r²SCAN predicts that monoclinic LiAgHgSnS3Te in #9 has a crystal density of 5.274 g cm⁻³, a mean NN distance of 2.460 Å, a lattice constant a of 12.05 Å, a cell length b of 8.325 Å, a lattice constant c of 8.257 Å and a β (conventional cell) of 90.30 °.

DFT-LDA gives cubic Ni3CuO in #221 a density of states N(E) averaged over approximately E_F ± 0.2 eV of 0.811 states/eV per atom.

PET-MAD-S 1.6 (machine-learned potential) predicts that tetragonal Sr2Mg5Si3 in #99 has a lowest optical phonon frequency at Γ (imaginary shown as negative) of 79.44 cm⁻¹.

PBEsol+D3(BJ) predicts that monoclinic C32H22O2 in #14 (at 2 GPa) has a directional harmonic mean hole mass ⟨1/m_h*⟩⁻¹ of 0.719 m0.

r²SCAN predicts that orthorhombic Y4Sb3Se in #25 has a crystal density of 5.654 g cm⁻³, a mean NN distance of 3.074 Å, a lattice constant a of 4.301 Å, a cell length b of 7.334 Å, a lattice constant c of 7.447 Å and a ⟨d_NN⟩ (Y site, 6-fold coordination) of 3.086 Å.

BEEF-vdW gives trigonal CaMnWO6 in #149 an E_f of -2.35 eV per atom.

r²SCAN predicts that Fe3Ir4Si in I4/mmm (remark: not the ground state; doubtful: it relaxed to a cell whose proportions differ from the given one's by over 8%) has a transverse elastic wave velocity in the polycrystal of 2.470 km/s and an elastic-constant Debye temperature T_D of 347.4 K.

r²SCAN predicts that tetragonal Na4TeO5 in #79 (ε_biax = +0.5% in the (110) plane) has an average electron effective mass of 0.51 m0.

r²SCAN gives Mn5Rh in P4/mmm an E_f of 0.00 eV per atom.

HSE predicts that davemaoite (calcium metasilicate) in #221 (-1.5% uniaxial deformation along [001]) has an average electron effective mass of 0.38 m0.

GGA-PBEsol gives monoclinic LaWO4 in #15 (ε_biax = -1% in the (010) plane) a V/N of 13.3 Å3/atom.

GGA-PBEsol predicts that orthorhombic SrCdF4 in #63 (in the unit cell of SrCaF4) has a theoretical lowest direct bandgap of 3.565 eV.

PBEsol+SOC predicts that trigonal lithium hexafluoromolybdate(IV) in #149 has a net magnetic moment μ of 0.22 μ_B/atom.

optB88-vdW gives tetragonal La3Pt2N3P2 in #139 (in the unit cell of La3Ni2N3P2) a density of states N(E) averaged over approximately E_F ± 0.2 eV of 0.348 states/eV per atom.

SevenNet-0 (machine-learned potential) predicts that rhombohedral Cd7BeSeTe7 in #160 has an E_f of -0.46 eV per atom.

PET-MAD-S 1.6 (machine-learned potential) predicts that orthorhombic Hg5SnSe4Te2 in #25 has a lowest optical phonon frequency at Γ (imaginary shown as negative) of -142.9 cm⁻¹.